Calculated properties

ordered Hf<sub>0.5</sub>ZrTi<sub>0.5</sub>N (Amm2, orthorhombic)
functional: DFT-r2SCAN
enthalpy of formation: -1.40 eV atom⁻¹

KNi3F10 (I-42m)
functional: PBE+U
enthalpy of formation: -1.84 eV atom⁻¹

ZnInPS (R3m, rhombohedral)
functional: DFT-PBEsol
enthalpy of formation: -0.46 eV atom⁻¹

Hf3ZrS5Te3 (P3m1)
functional: rev-vdW-DF2
enthalpy of formation: -1.38 eV atom⁻¹

RhPdAs (P-62m, hexagonal)
functional: DFT-HSE06
remark: doubtful: it includes the strain energy of another functional's geometry
enthalpy of formation: -0.70 eV atom⁻¹

C<sub>6</sub>H<sub>10</sub>BrNPbS<sub>2</sub> (P-1, triclinic)
functional: r2SCAN+D3(BJ)
enthalpy of formation: -0.25 eV atom⁻¹

HgTe (P6<sub>3</sub>/mmc, hexagonal)
functional: DFT-PBEsol
enthalpy of formation: 0.00 eV atom⁻¹
measured: HgTe (F-43m): formation enthalpy = -7.6 kcal/mol, or -0.165 eV/atom (298 K)

CaMgZn<sub>2</sub>Al<sub>2</sub> (P-3m1, trigonal)
functional: DFT-r2SCAN
enthalpy of formation: -0.21 eV atom⁻¹

MgSiCo<sub>2</sub> (Fm-3m, cubic)
functional: RPA@r2SCAN
enthalpy of formation: -0.19 eV atom⁻¹

Ti3Cr2 (I4/mmm)
functional: SevenNet-l3i5 (machine-learned potential)
enthalpy of formation: -0.08 eV atom⁻¹

Ba<sub>2</sub>PbO<sub>2</sub>S<sub>2</sub> (P2<sub>1</sub>/m, monoclinic)
functional: MACE-MPA-0 (machine-learned potential)
enthalpy of formation: -1.63 eV atom⁻¹

Rb<sub>2</sub>BaZn<sub>2</sub>S<sub>4</sub> (P-1, triclinic), P-1 ordered phase, 50% dissimilar pairs
functional: DFT-PBEsol
enthalpy of formation: -1.22 eV atom⁻¹